DFT results

Calculations on a (001)-oriented MgNi$_{26}$Pd$_{2}$In$_{8}$Ga$_{3}$N$_{8}$ surface in Pm with RPBE (remark: on the MgNi2In3 side of (001), C next to Ni, O to Mg and Ni) yield a barrier to splitting gaseous CO2 in RPBE of 0.75 eV and a transition-state energy for splitting CO2 in RPBE of 0.75 eV. With RPBE, we obtain for a (010)-oriented Nb$_{3}$Rh$_{2}$B$_{4}$ surface in Immm (remark: on (010), C next to Rh, O to Nb and Rh) a barrier to splitting gaseous CO2 in RPBE of 0.45 eV and a transition-state energy for splitting CO2 in RPBE of 0.45 eV. With RPBE, we obtain for a (11$\bar{2}$1)-oriented Pd$_{6}$SnSi$_{2}$ surface in P$\bar{6}$ (remark: on the PdSi side of (11−21), nearest to Pd and Si) a barrier to splitting gaseous CO2 in RPBE of 0.93 eV, a transition-state energy for splitting CO2 in RPBE of 0.93 eV and an energy of CO2's fragments side by side in RPBE of 0.22 eV. Calculations on the (011) surface of YPt2Cu6Au4 in Immm with RPBE (remark: on the Au side of (011), nearest to Pt and Y) yield a barrier to splitting gaseous CO2 in RPBE of 1.24 eV and a transition-state energy for splitting CO2 in RPBE of 1.24 eV. Calculations on a (001)-oriented FeAlCrO$_{4}$ surface in P4$_{1}$22 with RPBE (remark: on (001), C next to Cr, O to Fe) yield a barrier to splitting gaseous CO2 in RPBE of 1.1 eV, a barrier to splitting adsorbed CO2 in RPBE of 1.18 eV, a transition-state energy for splitting CO2 in RPBE of 1.10 eV and an energy of CO2's fragments side by side in RPBE of 0.98 eV. Calculations on a (111)-oriented L12 ErPt$_{3}$ surface with RPBE (remark: on (111), nearest to Pt) yield a barrier to splitting gaseous CO2 in RPBE of 0.76 eV, a barrier to splitting adsorbed CO2 in RPBE of 1.27 eV, a transition-state energy for splitting CO2 in RPBE of 0.76 eV and an energy of CO2's fragments side by side in RPBE of 0.33 eV. With RPBE, we obtain for the (010) surface of NbNi2Cu2 in Cmcm (remark: on (010), next to Cu) a barrier to splitting gaseous CO2 in RPBE of 1.62 eV and a transition-state energy for splitting CO2 in RPBE of 1.62 eV. With RPBE, we obtain for the (10-1) surface of V2S3 in P21/m (remark: on (10−1), nearest to V) a barrier to splitting gaseous CO2 in RPBE of 2.38 eV and a transition-state energy for splitting CO2 in RPBE of 2.38 eV. With RPBE, we obtain for the (0001) surface of YNb3Se6 in P6322 (remark: on (0001), with the saddle 0.17 eV below the gas) a barrier to splitting gaseous CO2 in RPBE of 0.00 eV. With RPBE, we obtain for a (11$\bar{2}$1)-oriented Cu$_{2}$Ga surface in P$\bar{6}$2m (remark: on the second side of (11−21), nearest to Cu and Ga) a barrier to splitting gaseous CO2 in RPBE of 1.37 eV, a transition-state energy for splitting CO2 in RPBE of 1.37 eV and an energy of CO2's fragments side by side in RPBE of 0.98 eV. With RPBE, we obtain for a (100)-oriented EuNi$_{2}$As$_{2}$ surface in P4/nmm (remark: on (100), nearest to Ni) a barrier to splitting gaseous CO2 in RPBE of 0.14 eV, a barrier to splitting adsorbed CO2 in RPBE of 0.78 eV, a transition-state energy for splitting CO2 in RPBE of 0.14 eV and an energy of CO2's fragments side by side in RPBE of -0.23 eV.